Simulation summary

Formula  Space group  Case  Functional  Remark  Formation energy from the elements [eV per atom]
orthorhombic Hg1 Pb1 S1 Te1  Pmm2  -  SCAN  doubtful: it includes the strain energy of another functional's geometry  -0.22
trigonal Mo2 Se1 Te3  P3m1  -  optB88-vdW  -  -0.30
orthorhombic Bi2 Hf1 O6 Pb1  Pmm2  -  PBEsol  -  -1.69
anti-Ruddlesden-Popper Sr4Sb2O  I4/mmm  -  PBE  -  -1.57
Y3InGaN5  R3m  -  PBE  doubtful: it includes the strain energy of another functional's geometry  -0.94
orthorhombic Cu1 Mn1 Se1 Te1  Fmm2  -  rev-vdW-DF2  not the ground state  -0.15
rhombohedral C1 Hf3 N4 Zr2  R3m  -  MACE-MPA-0 (machine-learned potential)  -  -1.65
monoclinic Bi4 La1 Li6 Y1  P2/m  -  SevenNet-0+D3(BJ) (machine-learned potential)  -  -0.75
cubic Ba1 Cr7 O12  Im-3  -  PBE+U  -  -2.26
hexagonal Mo1 S4 Zr1  P-6m2  -  PET-OMat-S (machine-learned potential)  doubtful: it includes the strain energy of another functional's geometry  -1.03
rhombohedral Ga1 In1 O6 Sc2  R3  62% unlike-species pairs, R3 ordering  MACE-MPA-0 (machine-learned potential)  -  -2.73
orthorhombic Al1 Ga3 In2 Sb6  Pmm2  -  PET-OMat-S (machine-learned potential)  -  -0.12
orthorhombic C9 Si7  Pmm2  -  LDA  doubtful: it includes the strain energy of another functional's geometry  0.86
hexagonal Al3 Cu3 Ru2  P-6m2  -  LDA  -  -0.11
Hf2ZrMoN4  P4mm  -  PBE  -  -1.36
rhombohedral Ba3 Co1 Mn1 O6  R-3c  -  PBE+U  -  -2.40